Computed values

When Cu-site Au (next to 2 Cu and 10 Pd) in orthorhombic Pd5Cu3 in Cmmm, orthorhombic (1 of 12 replaced) is calculated with HSE, the substitution energy is 0.15 eV.
When Mg-site Ga (site 4 of 4) in monoclinic ordered MgSe0.5Te0.5 in Cm, monoclinic (1 of 16 replaced) is calculated with r²SCAN, the substitution energy is 2.63 eV.
When Au-site Hg (next to 4 In and 4 Sb) in trigonal Au3In3BiSb2 in P3m1, trigonal (1 of 12 replaced) is calculated with r2SCAN-L (remark: doubtful: it includes the strain energy of another functional's geometry), the substitution energy is 0.72 eV.
We ran r2SCAN+rVV10 on vanadium-site Mn in orthorhombic vanadyl difluoride in Pnn2, orthorhombic (1 of 8 replaced) and found that its substitution energy is 2.66 eV.
When Ag-site Mg in monoclinic AgBi2O3F in P2_1/m, monoclinic (1 of 4 replaced) is calculated with MACE-MPA-0 (machine-learned potential), the substitution energy is -3.58 eV.
When Sn substituting for In in InGa4AlP6 in C2 (1 in 4) is calculated with PET-MAD-S 1.6 (machine-learned potential), the substitution energy is 0.59 eV.
When Ba-site K in tetragonal BaCaNi2Si2 in P4mm, tetragonal (1 of 4 replaced) is calculated with TM (remark: doubtful: it includes the strain energy of another functional's geometry), the substitution energy is 1.27 eV.
We ran vdW-DF-cx on S-site N in metacinnabar (mercuric sulfide) (1 of 16 replaced) (remark: doubtful: it includes the strain energy of another functional's geometry) and found that its substitution energy is 3.14 eV.
We ran HSE on Al-site Ti in D03 Cu3Al (1 of 8 replaced) (remark: doubtful: it includes the strain energy of another functional's geometry) and found that its substitution energy is 1.51 eV.
We ran GGA-PBEsol on Bi substituting for Te in MgCd3Te4 in P-43m (1 in 16) and found that its substitution energy is 2.06 eV.
When Ga substituting for Sn (site 1 of 2) in Sn2Ge9Si in P3m1 (1 in 8) is calculated with r²SCAN (remark: doubtful), the substitution energy is -0.39 eV.
When Sn-site As (next to 2 Ge and 2 Sn) in orthorhombic ordered Si0.5Ge0.25Sn0.25 in Pmm2, orthorhombic (1 of 8 replaced) is calculated with GGA-PBEsol, the substitution energy is 0.00 eV.
We ran GGA-PBEsol on Cu-site Bi in stannite copper zinc tin sulfide (1 of 10 replaced) and found that its substitution energy is 2.52 eV.
We ran PET-OMat-S (machine-learned potential) on Ge-site As (3-fold site) in monoclinic La3Co2Ge4 in C2/m, monoclinic (1 of 12 replaced) and found that its substitution energy is -0.63 eV.
When Zr-site Ir in K2NiF4-type Ba2ZrO4 (1 of 5 replaced) is calculated with PET-OMat-S+D3(BJ) (machine-learned potential), the substitution energy is 8.25 eV.
When Pd-site In (11-fold site) in tetragonal Pd5AuAs in P4/mmm, tetragonal (1 of 20 replaced) is calculated with GGA-PBEsol, the substitution energy is -0.10 eV.
We ran vdW-DF2 on Pd substituting for Ir (4-fold site) in Mg2MnIr5B2 in P4/mbm (1 in 20) (remark: not the ground state; doubtful: it includes the strain energy of another functional's geometry) and found that its substitution energy is 0.50 eV.
We ran SG4 on Hf substituting for Zr in ZrNi2Si2 in I4/mmm (1 in 5) and found that its substitution energy is 0.32 eV.
We ran HSE on Nb-site Pb (site 2 of 2) in orthorhombic niobium subcarbide in Pnma, orthorhombic (1 of 16 replaced) and found that its substitution energy is 4.62 eV.
We ran HSE on P substituting for Te (next to 3 Ti) in TiMnTe4 in P-3m1 (1 in 16) (remark: doubtful: it includes the strain energy of another functional's geometry) and found that its substitution energy is 0.66 eV.
When Pd-site Cd (6-fold site) in hexagonal BaPd5 in P6/mmm, hexagonal (1 of 30 replaced) is calculated with SevenNet-l3i5 (machine-learned potential), the substitution energy is -0.73 eV.
When Pb substituting for In in Ca2Zn2In in P4/mbm (1 in 6) is calculated with HSE, the substitution energy is -0.12 eV.
We ran TM on Mg-site Cu in orthorhombic magnesium tetraboride in Pnma, orthorhombic (1 of 8 replaced) (remark: doubtful: it includes the strain energy of another functional's geometry) and found that its substitution energy is 1.85 eV.
We ran HSE on Al substituting for Si (4-fold site) in CoPdGe2Si2 in R3m (1 in 8) and found that its substitution energy is -0.81 eV.
When vanadium-site Cr (site 4 of 4) in cubic V15Ru in Pm-3m, cubic (1 of 30 replaced) is calculated with OFR2 (remark: doubtful: it includes the strain energy of another functional's geometry), the substitution energy is 0.00 eV.
We ran optB86b-vdW on Hf-site Mo in cubic Ba2YHfO6 in Fm-3m, cubic (1 of 4 replaced) (remark: doubtful: it includes the strain energy of another functional's geometry) and found that its substitution energy is 0.28 eV.
When Ni-site Pt in cubic Y12Ni6Sn in Im-3, cubic (1 of 12 replaced) is calculated with HSE (remark: doubtful: it includes the strain energy of another functional's geometry), the substitution energy is -1.91 eV.
We ran r2SCAN+rVV10 on Pb substituting for Ta (next to 4 N and 2 O) in TaNO in C2/m (1 in 16) and found that its substitution energy is 8.62 eV.
We ran r2SCAN+rVV10 on Sc-site Ti (site 2 of 2) in rhombohedral Ba3Sc4O9 in R-3m, rhombohedral (1 of 12 replaced) and found that its substitution energy is 1.64 eV.
When Mg-site Cu in tetragonal BaCaMg in I4mm, tetragonal (1 of 9 replaced) is calculated with BEEF-vdW (remark: doubtful: it includes the strain energy of another functional's geometry), the substitution energy is 0.15 eV.
We ran r²SCAN on Sb-site P in a sheet of SbBO3 (1 of 6 replaced) and found that its substitution energy is -0.24 eV.
When Cd substituting for Zn (site 1 of 3) in SrZn11 in I41/amd (1 in 22) is calculated with N12 (remark: doubtful: it includes the strain energy of another functional's geometry), the substitution energy is -0.01 eV.